Computed values

pair of bare Mo(110) and, as its reference, amorphous SiO₂ with 4.1 OH/nm², initial uptake of bis(cyclopentadienyl)dihydridomolybdenum after the inhibitor acetylacetone (enol) (100 Pa; a full layer wherever it stays), precursor at 10 Pa by transition-state theory on rev-vdW-DF2//r2SCAN+rVV10 (no better than guessing on published processes) (remark: this method missed its lab check on sticking probabilities; first steps on ideal surfaces, not a film's selectivity; one patch of a glass that a learned potential made; the slab has a lower form; this approach missed its lab check on selectivity; uptake on Mo(110) may be too high; uptake on SiO2 may be too high) => decadic logarithm of the uptake rate ratio r(Mo(110))/r(SiO₂) at 350 °C -23.8